{"compound": "isolated Ir adatom at an Sn-alloyed B-type step edge on Ir(111) (Sn in alternate edge sites)", "method": "transition-state theory on r2SCAN+rVV10", "remark": "this method missed its lab check on barriers; the search for paths was incomplete; the adatom is metastable, as it's lower once it enters or rearranges the surface; a saddle lies slightly off the traced path; the added element's arrangement is assumed", "per-path rate constant for hopping along the foot of the step at 25 °C [s⁻¹]": 0.00043}
{"compound": "single Bi adatom at a close-packed step on vicinal Al(100)", "method": "transition-state theory on RPBE with r2SCAN+rVV10's prefactor", "remark": "the same calculation in r2SCAN+rVV10 missed its lab check on barriers", "per-path rate constant for hopping along the foot of the step at 25 °C [s⁻¹]": 4.5e+06, "per-path rate constant for hopping along the foot of the step at 100 °C [s⁻¹]": 5.9e+07, "per-path rate constant for hopping along the foot of the step at 250 °C [s⁻¹]": 1.1e+09, "per-path rate constant for hopping along the foot of the step at 400 °C [s⁻¹]": 5.7e+09}
{"compound": "a single Ni adatom at a close-packed step of Nb(110)", "method": "transition-state theory on RPBE with PBEsol's prefactor", "remark": "the same calculation in r2SCAN+rVV10 missed its lab check on barriers; the slab's magnetism may be an artefact", "per-path rate constant for hopping along the foot of the step at 25 °C [s⁻¹]": 480000, "per-path rate constant for hopping along the foot of the step at 100 °C [s⁻¹]": 1.1e+07, "per-path rate constant for hopping along the foot of the step at 250 °C [s⁻¹]": 3.9e+08, "per-path rate constant for hopping along the foot of the step at 400 °C [s⁻¹]": 2.8e+09}
{"compound": "Ni/Zn(0001) (single adatom, B step, triangular microfacet)", "method": "transition-state theory on PBEsol", "remark": "the same calculation in r2SCAN+rVV10 missed its lab check on barriers; the adatom is metastable, as it's lower once it enters or rearranges the surface; the prefactor is assumed, and may be tenfold off", "per-path rate constant for hopping along the foot of the step at 25 °C [s⁻¹]": 3.3e+09, "per-path rate constant for hopping along the foot of the step at 100 °C [s⁻¹]": 1.9e+10, "per-path rate constant for hopping along the foot of the step at 250 °C [s⁻¹]": 1.5e+11, "per-path rate constant for hopping along the foot of the step at 400 °C [s⁻¹]": 4.9e+11}
{"compound": "Au/Mg(0001) (single adatom, B step, triangular microfacet)", "method": "transition-state theory on PBEsol with r2SCAN+rVV10's prefactor", "remark": "the same calculation in r2SCAN+rVV10 missed its lab check on barriers; the adatom is metastable, as it's lower once it enters or rearranges the surface", "per-path rate constant for hopping along the foot of the step at 25 °C [s⁻¹]": 2.8e+06, "per-path rate constant for hopping along the foot of the step at 100 °C [s⁻¹]": 4e+07, "per-path rate constant for hopping along the foot of the step at 250 °C [s⁻¹]": 8e+08, "per-path rate constant for hopping along the foot of the step at 400 °C [s⁻¹]": 4.2e+09}
{"compound": "Co/Ti(0001) (single adatom, B step, triangular microfacet)", "method": "transition-state theory on RPBE with PBEsol's prefactor", "remark": "the same calculation in r2SCAN+rVV10 missed its lab check on barriers; the prefactor is assumed, and may be tenfold off", "per-path rate constant for hopping along the foot of the step at 25 °C [s⁻¹]": 3.7e+10, "per-path rate constant for hopping along the foot of the step at 100 °C [s⁻¹]": 9e+10}
{"compound": "a single Ni adatom at a close-packed step of Rh(100)", "method": "transition-state theory on PBEsol", "remark": "the same calculation in r2SCAN+rVV10 missed its lab check on barriers", "per-path rate constant for hopping along the foot of the step at 25 °C [s⁻¹]": 7.6, "per-path rate constant for hopping along the foot of the step at 100 °C [s⁻¹]": 1900, "per-path rate constant for hopping along the foot of the step at 250 °C [s⁻¹]": 1e+06, "per-path rate constant for hopping along the foot of the step at 400 °C [s⁻¹]": 3.4e+07}
{"compound": "Ta/Pd(111) (single adatom, B step, triangular microfacet)", "method": "transition-state theory on r2SCAN+rVV10", "remark": "this method missed its lab check on barriers; the adatom is metastable, as it's lower once it enters or rearranges the surface; the slab's magnetism may be an artefact; the prefactor is assumed, and may be tenfold off", "per-path rate constant for hopping along the foot of the step at 25 °C [s⁻¹]": 2.4e+06, "per-path rate constant for hopping along the foot of the step at 100 °C [s⁻¹]": 5.9e+07, "per-path rate constant for hopping along the foot of the step at 250 °C [s⁻¹]": 2.4e+09, "per-path rate constant for hopping along the foot of the step at 400 °C [s⁻¹]": 2e+10}